[PET-OMat-S (machine-learned potential)] Zr3AlC in Pm-3m: lowest zone-centre optic mode frequency (negative when imaginary) = 170.0 1/cm